[MS0] 1T-GeS2 [P-3m1, No. 164] (remark: doubtful: it includes the strain energy of another functional's geometry): structural energy difference relative to the I-42d form = 160.3 meV per atom
[HSE06 hybrid DFT] AgInTe2 [R3m, No. 160] (remark: doubtful: it includes the strain energy of another functional's geometry): structural energy difference relative to the I-42d form = 70.35 meV per atom
[DFT (PBEsol)] CuAu-ordered CuInTe2: structural energy difference relative to the I-42d form = 4.11 meV per atom
[WC] AgAlS2 [P3m1, No. 156]: structural energy difference relative to the I-42d form = 28.33 meV per atom